| compound | space group | system | theory | remark | result |
|---|---|---|---|---|---|
| amorphous 2:1:1 indium-gallium-zinc oxide | - | O atom (bonded to 1 In, 1 Ga and 1 Zn; to 2 In, 1 Ga and 1 Zn without the defect; 2.73 Å from the defect) at an O vacancy holding one H (charge +1; as H on metal; the missing O was bonded to 2 In and 1 Ga; nearest metals In at 2.1 Å, In at 2.4 Å, Zn at 2.6 Å, Ga at 2.7 Å and Zn at 3.1 Å) | r²SCAN | not checked against measurements; a learned potential made the glass; without the cell's charged background, about 0.2 eV higher per unit of positive charge; with the core hole its sign may differ | initial-state ΔBE(O 1s) vs. the O mean in the defect-free film 0.51 eV; initial-state contribution to the O 1s binding energy shift, referenced to the same atom with no defect present -0.03 eV |
| amorphous Al2O3 with 7.2 OH per nm², carrying the product of Mo(cht)(CO)3 → Mo(cht)(CO)2* + CO | - | reaction Mo(cht)(CO)2* + H2 → MoH(CO)2(cht·H)*, A = 1.11 nm², P = 10 Pa | transition-state theory on rev-vdW-DF2//r2SCAN+rVV10 | not checked against measurements; a higher saddle may lie on the way; one patch of a glass that a learned potential made; the product can fall back, so it assumes a further step that takes 1 s; the slab has a lower form; with estimated vibrations | log10 of net reaction events per site per second at 150 °C, disregarding competing reactions -17.9; log10 of net reaction events per site per second at 250 °C, disregarding competing reactions -16.4; log10 of net reaction events per site per second at 350 °C, disregarding competing reactions -15.5; log10 of net reaction events per site per second at 450 °C, disregarding competing reactions -14.7 |
| gas-phase ligand exchange WH2Cp2 + Al(CH3)3 → WH(CH3)Cp2 + AlH(CH3)2 | - | - | transition-state theory with Eckart tunneling on r2SCAN-D4//ωB97X-D3(BJ) | not checked against measurements | log10(k_∞/cm³ molecule⁻¹ s⁻¹) at 100 °C -36.2; log10(k_∞/cm³ molecule⁻¹ s⁻¹) at 200 °C -31.8; log10(k_∞/cm³ molecule⁻¹ s⁻¹) at 300 °C -29.0; log10(k_∞/cm³ molecule⁻¹ s⁻¹) at 400 °C -26.9 |
| one Ta atom on free-standing pristine monolayer 1H-MoS2 | - | - | HSE06+rVV10 on r2SCAN+rVV10 geometries | the same calculation in r2SCAN+rVV10 missed its lab check | transition-state energy relative to the isolated atom, for passage through the sheet -1.47 eV |
| the reaction Si3H8* + Cl* → SiH3SiH2SiH2* + HCl* on Si-terminated C49-TiSi2(021) (axes a < c < b) | - | - | harmonic transition-state theory on RPBE//rev-vdW-DF2 | - | log10 k_b (s⁻¹ per site, unit coverages) at 300 °C 4.4 |
| bond scission of adsorbed MoO2I that gives MoO2* and I* on molybdenum (110) | - | - | rev-vdW-DF2 | this method missed its lab check; a bond is so stretched that an adsorbate may be little more than its pieces | E_a from the adsorbed reactant 0.10 eV |
| monoclinic HfO2 | P21/c | Cu on Hf's site, net spin 2 μB at charge -1 and 1 μB at charge -2, in a metastable form at charge -2 | HSE06 + one-dimensional multiphonon theory | the spin is unsure; the host also self-traps holes; other routes probably dominate; depends on where the coupling is taken; such values missed their lab check badly, and real capture can be far faster | direct nonradiative multiphonon hole capture cross section at T = 300 K, initial charge state -2 1.5e-15 cm²; direct nonradiative multiphonon hole capture cross section at T = 150 K, initial charge state -2 1.4e-15 cm²; direct nonradiative multiphonon hole capture cross section at T = 450 K, initial charge state -2 2.2e-15 cm²; hole capture coefficient C_p at 300 K by direct multiphonon capture, initial charge state -2 1e-08 cm³/s; local Arrhenius activation energy of the cross-section for capturing a hole at charge -2, near 300 K 0.02 eV |
| amorphous 1:3:2 indium-gallium-zinc oxide | - | Ga atom (neighbours O at 1.83, 1.85, 1.95 and 1.96 Å; nearest metal Zn at 2.91 Å; 7.13 Å from the defect) at an O vacancy holding one H (charge 0; as H on metal; the missing O was bonded to 2 Ga and 1 Zn; nearest metals Ga at 1.9 Å, Zn at 1.9 Å, Ga at 2.5 Å, Ga at 3.2 Å and In at 3.4 Å) | r²SCAN | a learned potential made the glass; this form is never the stable one in HSE06 | spin-up minus spin-down s-electron count in the atomic PAW sphere 0.002 electrons; l = 1 projected spin population in the atom's PAW augmentation sphere 0.002 electrons; d contribution to the atomic spin moment inside the PAW sphere 0.000 electrons |
| wurtzite-type Al0.75Sc0.25N with boron substituted on 8.33% of the cation sites | - | (0001)-oriented film at -2% biaxial strain, single Al32Sc12B4N48 special quasirandom structure | r2SCAN+rVV10 | - | average Z*_Born(Al) for directions perpendicular to c 2.61 e; mean Z*_zz of Al (z ∥ c) 2.74 e; average Z*_Born(B) for directions perpendicular to c 2.20 e; mean Z*_zz of B (z ∥ c) 2.70 e; average Z*_Born(Sc) for directions perpendicular to c 3.09 e; mean Z*_zz of Sc (z ∥ c) 3.20 e |
| isolated neutral N–Cr atom pair | - | head-on approach along the lowest potential curve found, at the stated c.m. energy | scalar-relativistic LDA | not checked against measurements | minimum internuclear distance at a collision energy of 1000 eV 0.3491 Å; minimum internuclear distance at a collision energy of 3000 eV 0.2163 Å |
| wurtzite-type GaN with lutetium substituted on 41.7% of the cation sites | - | cell and ions relaxed to zero stress, one Ga28Lu20N48 SQS cell, single ferroelectric domain | DFT-LDA | not checked against measurements | piezoelectric modulus e33 1.90 C/m²; piezoelectric modulus e31 -0.58 C/m²; piezoelectric modulus e15 -0.28 C/m²; e31,f -1.80 C/m² |
| amorphous 3:1:1 indium-gallium-zinc oxide | - | O atom (neighbours Zn at 2.02 Å (which has 4 O), In at 2.10 Å (5 O), In at 2.32 Å (6 O), In at 2.57 Å (7 O); 2.91 Å from the defect) at an O vacancy (charge +1; the missing O was bonded to 2 In and 1 Ga; nearest metals Ga at 1.9 Å, In at 2.2 Å, In at 2.6 Å, In at 3.5 Å and In at 3.7 Å) | r²SCAN | not checked against measurements; a learned potential made the glass; it may ionize in a larger cell; this form is never the stable one in HSE06 | contact hyperfine parameter for O-17 -54.2 MHz; principal ¹⁷O HFCC (smallest in magnitude) -47.2 MHz; ¹⁷O HFC tensor principal value of intermediate magnitude -48.2 MHz; principal ¹⁷O hyperfine coupling constant of largest magnitude -67.3 MHz |
| Nb | Im-3m | free-standing 1.34 nm diameter [110] nanowire, 36 atoms per repeat, 300 K, current along the wire | PBEsol + non-self-consistent spin-orbit coupling on rescaled r2SCAN geometries | not checked against measurements; functionals differ widely on its moments; the k-mesh may miscount a channel | ballistic conductance at E − E_F = -0.2 eV 8.92 G₀; ballistic conductance at E − E_F = -0.1 eV 10.8 G₀; ballistic conductance at E − E_F = +0.1 eV 9.71 G₀; ballistic conductance at E − E_F = +0.2 eV 9.79 G₀ |
| N2 on the Al/Co-terminated (110) surface of CoAl | - | - | rev-vdW-DF2 | - | change in zero-point energy upon adsorption 0.07 eV; Bader charge on the adsorbate (net) -0.32 e; ΔΦ upon adsorption (1 adsorbate per 0.91 nm²) 0.16 eV; highest harmonic vibrational frequency of the adsorbate 2118 cm^-1 |
| Cp adsorbed on Al/Ni-terminated NiAl(110) precovered with 2.4 Ni(Cp) per nm² | - | slab area 1.64 × 10⁻¹⁴ cm² per cell | r2SCAN+rVV10//rev-vdW-DF2 | the same calculation in rev-vdW-DF2 missed its lab check on clean surfaces; the clean surface's cell may differ in width | coverage-induced change in adsorption energy from the clean surface (positive if weaker) 0.51 eV |
| substitutional Hf on the Ta site in amorphous TaN | - | site-averaged | PBEsol on r2SCAN geometries | not checked against measurements; a learned potential made the glass; some hops don't start from their lowest state; sites were chosen for an easy hop of the host's atom | impurity–vacancy binding energy with a neighboring V_Ta (positive values mean attraction) 0.14 eV; jump barrier into an adjacent tantalum vacancy 1.08 eV; vacancy-hop activation energy relative to Ta self-diffusion (migration barrier difference minus binding energy) -0.68 eV |
| the reaction CH3CH* + O* → CH2CH* + OH* on W(110) | - | - | harmonic transition-state theory on RPBE//rev-vdW-DF2 | - | 200 °C forward rate constant per site at unit coverages, log10(k/s⁻¹) -1.3; 300 °C forward rate constant per site at unit coverages, log10(k/s⁻¹) 1.2; 400 °C forward rate constant per site at unit coverages, log10(k/s⁻¹) 2.9; log10 k_b (s⁻¹ per site, unit coverages) at 300 °C 5.9 |
| cubic Li2PdIn intermetallic | #216 | - | LAK | not checked against measurements | spin-summed Fermi surface area 34.2 Å⁻²; average Fermi velocity 10.2 ×10⁵ m/s; Fermi-level DOS per atom 0.346 states/(eV atom) |
| gaseous OsF2 | - | name: osmium difluoride | PBE0-D3(BJ)//ωB97X-D3(BJ) | not checked against measurements | vertical ionization energy 10.00 eV; adiabatic ionization potential 9.84 eV; vertical electron affinity (VEA) 2.25 eV; adiabatic electron affinity (AEA) 2.26 eV; VDE (anion) 2.36 eV |
| Hf0.5Zr0.5O2:Ce (Pca2₁, Ce on 12.5% of cation sites) | - | (001)-oriented film at +2% biaxial strain, single Hf14Zr14Ce4O64 special quasirandom structure | r2SCAN+rVV10 | - | crystallographic density 7.846 g/cm^3; effective frequency of the polar phonons 271 cm^-1 |
| amorphous gallium zinc oxide with an atomic Ga:Zn ratio of 1:1 | - | Ga atom (neighbours O at 1.83, 1.86 and 1.89 Å; H at 1.58 Å; nearest metal Zn at 2.98 Å; 1.58 Å from the defect) at an O vacancy holding one H (charge -1; as H on metal; the missing O was bonded to 2 Ga and 1 Zn; nearest metals Ga at 1.9 Å, Zn at 1.9 Å, Ga at 2.4 Å, Zn at 3.2 Å and Ga at 3.3 Å) | HSE06 on r2SCAN geometries | such values missed their lab check; a learned potential made the glass; metals trap two of the electrons, and in HSE06 such forms are almost never as stable as charge +1 | ⁷¹Ga NMR quadrupolar coupling parameter C_Q -20.3 MHz; electric-field-gradient (EFG) asymmetry η 0.45 |
| baddeleyite (O2Zr) | - | F interstitial paired with a F dopant on an O site (F_{i}–F_{O}), lowest formation energy configuration for each q | r²SCAN | not checked against measurements | trap level E_t − E_v (+1/0) 0.04 eV; dε(+1/0)/dP, referenced to the VBM -20 meV/GPa; pressure coefficient of the (+1/0) transition level relative to the conduction band, as depth below the CBM 21 meV/GPa |
| (0001) surface of β-Si3N4 with NH2 and NH coverages of 6.0 and 6.0 nm⁻² | - | surface N atom (bonded to 2 H and 2 Si; donating 2 H bonds to N; 1.4 Å below the adsorbate-free surface's top heavy atom) beside the adsorbed product of the step N-H* + WCl5 → N-WCl4* + HCl, adsorbed at a surface density of 0.67 × 10¹⁴ per cm² | r2SCAN+rVV10 | the product may have lower forms | shortest N–H bond length 1.03 Å; largest bonded N–H distance 1.05 Å; shortest N–Si bond length 1.81 Å; largest bonded N–Si distance 1.84 Å; H-to-acceptor separation in the shortest hydrogen bond donated to nitrogen 1.89 Å |
| I-loss channel forming NiH⁻ in DEA to gaseous NiHI | - | - | PBE0-D3(BJ)//ωB97X-D3(BJ) | not checked against measurements; a ground state's spin is unsure | thermochemical reaction threshold ΔE(0 K) 1.87 eV |
| loss of a C atom from CCHCHC(C)C* to the Ir(211) surface, leaving CCHCHCC* + C* | - | - | r2SCAN+rVV10//rev-vdW-DF2 | the same calculation in rev-vdW-DF2 missed its lab check | E_a from the adsorbed reactant 1.54 eV |
| bare Ru(0001) | - | tricarbonyl(trimethylenemethane)ruthenium adsorbed on a full inhibitor layer of bis(dimethylamino)dimethylsilane (bound by SiMe2(NMe2)2 → SiC6H17N2* + ½ H2; 1.9 per nm²), 1.57 nm² cell, gas at 10 Pa | transition-state theory on rev-vdW-DF2//r2SCAN+rVV10 | not checked against measurements; with estimated vibrations | log10 of the fractional coverage of physisorbed or chemisorbed intact molecules in equilibrium with the gas at 250 °C, not counting reactions -10.7 |
| Si-I | - | Cd interstitial (Cd_{i}), charge +1, spin 1/2, about Td symmetry, nucleus: Si with 4 Si at 2.35 to 2.36 Å, 4.55 Å from the atom with the most spin, mean of 12 alike | PBEsol on HSE06 geometries | this charge is never the stable one; probably depends on the cell's size; the isotropic part lacks core polarization | ²⁹Si Fermi contact term -1.19 MHz; anisotropic ²⁹Si hyperfine constant b (A∥ = a + 2b) -0.74 MHz |
| adsorbed RhI3 on Rh(111) | - | - | detailed balance with unit sticking on rev-vdW-DF2 | this method missed its lab check on binding energies | log10(k_d/s⁻¹) for desorption at 200 °C -51.4; log10(k_d/s⁻¹) for desorption at 300 °C -39.3; log10(k_d/s⁻¹) for desorption at 400 °C -30.8 |
| Ca,Ta-codoped polar orthorhombic ZrO2 (Pca2₁) with 3.12% Ca and 6.25% Ta on the cation sites | - | σ = 0, single SQS configuration, Zr29Ta2CaO64 | GGA-PBEsol | not checked against measurements | mean electronic dielectric constant 5.52 |
| orthorhombic N2OSi2 | #36 | F dopant on an O site (F_{O}), q = +1 | r²SCAN | - | net Bader charge of one silicon atom located 3.7 Å from the centre of the defect 3.13 e |
| beta-Ga2O3 | - | native O interstitial (O_{i}), spin-1/2 center with charge -1 and approximate inversion symmetry (C_i) | r2SCAN on HSE06 geometries | this charge is never the stable one | total gallium spin population -0.03 electrons; total oxygen spin population 1.03 electrons |
| amorphous In-Ga oxide (In:Ga = 3:1) | - | O atom (bonded to 3 In at 2.05 to 2.18 Å), defect-free, quenched sample 1 | r2SCAN with semicore states | such values missed their lab check; a learned potential made the glass | ¹⁷O quadrupolar coupling constant C_Q 5.96 MHz |